Relaxed structures from a DFT study of these cases:
- cleavage on the (111) plane of PbTe (Fm-3m)
- the (111) surface of PbTe (Fm-3m)

They can include metastable forms, forms that only their symmetry keeps from distorting, and reference structures, such as a clean host or a free molecule. Many lattices were held, and may come from another functional. Learned potentials proposed many of the starting structures, and made any amorphous part.

A slab (5 Pb and 5 Te atoms), relaxed in r2SCAN with the first 2 atoms held:
10
Lattice="4.6211 0 0 2.3106 4.002 0 0 0 29.5" pbc="T T F"
Pb 0 0 13.796
Te 4.621 2.668 15.683
Pb 2.308 1.333 5.905
Te 6.925 4 7.433
Pb 4.616 2.667 9.85
Te 2.307 1.33 11.422
Pb 2.313 1.337 17.99
Te 4.625 0.008 19.563
Pb 4.63 2.679 22.006
Te 2.32 1.347 23.507

A slab (10 Pb and 10 Te atoms), relaxed in r2SCAN with the first 4 atoms held:
20
Lattice="4.6211 0 0 0 8.004 0 0 0 29.5" pbc="T T F"
Pb 0 0 13.796
Pb 2.311 4.002 13.796
Te 0 2.668 15.683
Te 2.311 6.67 15.683
Pb 2.311 1.292 5.899
Pb 0 5.294 5.899
Te 2.311 3.992 7.431
Te 0 7.994 7.431
Pb 0 2.664 9.851
Pb 2.311 6.666 9.851
Te 2.311 1.339 11.426
Te 0 5.341 11.426
Pb 2.311 1.328 17.984
Pb 0 5.33 17.984
Te 2.311 4.001 19.564
Te 0 8.003 19.564
Pb 0 2.668 22.014
Pb 2.311 6.67 22.014
Te 2.311 1.335 23.524
Te 0 5.337 23.524

A slab (10 Pb and 10 Te atoms), relaxed in r2SCAN with the first 6 atoms held:
20
Lattice="4.6211 0 0 0 8.004 0 0 0 31.4" pbc="T T F"
Te 0 2.669 13.796
Te 2.31 6.671 13.796
Pb 2.31 1.335 15.683
Pb 0 5.337 15.683
Te 0 0.001 17.57
Te 2.31 4.003 17.57
Te 4.472 0.953 6.527
Pb 2.15 2.723 7.512
Pb 2.605 7.032 8.246
Te 0.024 5.352 9.883
Te 2.307 1.33 10.189
Pb 2.465 4.12 11.93
Pb 0.028 7.935 11.862
Pb 2.156 6.554 19.436
Pb 4.592 2.738 19.503
Te 2.314 1.34 21.176
Te 4.597 5.322 21.483
Pb 2.016 3.642 23.12
Pb 2.471 7.951 23.853
Te 0.149 1.717 24.839

A slab (20 Pb and 20 Te atoms), relaxed in r2SCAN with the first 8 atoms held:
40
Lattice="9.2423 0 0 4.6211 8.004 0 0 0 29.5" pbc="T T F"
Pb 0 0 13.796
Pb 4.621 0 13.796
Pb 2.311 4.002 13.796
Pb 6.932 4.002 13.796
Te 4.621 2.668 15.683
Te 9.242 2.668 15.683
Te 6.932 6.67 15.683
Te 11.553 6.67 15.683
Pb 2.311 1.334 5.915
Pb 6.932 1.334 5.915
Pb 4.621 5.336 5.915
Pb 9.242 5.336 5.915
Te 0 0 7.446
Te 4.621 0 7.446
Te 2.311 4.002 7.446
Te 6.932 4.002 7.446
Pb 4.621 2.668 9.857
Pb 9.242 2.668 9.857
Pb 6.932 6.67 9.857
Pb 11.553 6.67 9.857
Te 2.311 1.334 11.434
Te 6.932 1.334 11.434
Te 4.621 5.336 11.434
Te 9.242 5.336 11.434
Pb 2.311 1.334 17.98
Pb 6.932 1.334 17.98
Pb 4.621 5.336 17.98
Pb 9.242 5.336 17.98
Te 0 0 19.563
Te 4.621 0 19.563
Te 2.311 4.002 19.563
Te 6.932 4.002 19.563
Pb 4.621 2.668 22.008
Pb 9.242 2.668 22.008
Pb 6.932 6.67 22.008
Pb 11.553 6.67 22.008
Te 2.311 1.334 23.519
Te 6.932 1.334 23.519
Te 4.621 5.336 23.519
Te 9.242 5.336 23.519

A slab (20 Pb and 20 Te atoms), relaxed in r2SCAN with the first 8 atoms held:
40
Lattice="9.2423 0 0 4.6211 8.004 0 0 0 29.5" pbc="T T F"
Pb 0 0 13.796
Pb 4.621 0 13.796
Pb 2.311 4.002 13.796
Pb 6.932 4.002 13.796
Te 4.621 2.668 15.683
Te 9.242 2.668 15.683
Te 6.932 6.67 15.683
Te 11.553 6.67 15.683
Pb 6.057 1.781 5.705
Pb 3.023 1.69 5.808
Pb 9.131 2.463 6.116
Pb 4.568 5.435 6.112
Te 2.374 4.024 7.639
Te 6.813 4.038 7.62
Te 9.268 7.967 7.598
Te 13.857 7.999 7.817
Pb 4.614 2.579 9.782
Pb 6.916 6.731 9.927
Pb 11.581 6.728 9.928
Pb 9.238 2.682 10.059
Te 4.628 5.311 11.507
Te 2.314 1.342 11.588
Te 6.919 1.342 11.59
Te 9.241 5.359 11.613
Pb 2.313 1.331 17.879
Pb 6.93 1.331 17.88
Pb 4.623 5.332 17.875
Pb 9.243 5.333 17.881
Te 2.311 4.001 19.514
Te 6.933 4 19.514
Te 4.622 8 19.513
Te 9.243 7.998 19.515
Pb 4.623 2.662 21.853
Pb 9.244 2.66 21.852
Pb 6.932 6.663 21.854
Pb 11.556 6.663 21.854
Te 2.312 1.328 23.383
Te 6.933 1.328 23.382
Te 4.623 5.328 23.385
Te 9.244 5.329 23.382

A slab (10 Pb and 10 Te atoms), relaxed in r2SCAN with the first 6 atoms held:
20
Lattice="4.6211 0 0 0 8.004 0 0 0 31.4" pbc="T T F"
Pb 0 0 13.796
Pb 2.31 4.003 13.796
Te 0 2.669 15.683
Te 2.31 6.671 15.683
Pb 2.31 1.334 17.57
Pb 0 5.337 17.57
Pb 2.315 1.445 6.665
Te 0.005 0.001 8.062
Te 2.313 4.016 8.123
Pb 0.002 2.743 9.846
Pb 2.308 6.718 10.186
Te 2.312 1.315 11.939
Te 0.002 5.344 11.885
Te 2.311 4.02 19.426
Te 0 7.99 19.481
Pb 2.311 6.627 21.186
Pb 0.001 2.598 21.509
Te 2.312 1.318 23.231
Te 0.001 5.329 23.308
Pb 2.311 3.882 24.7
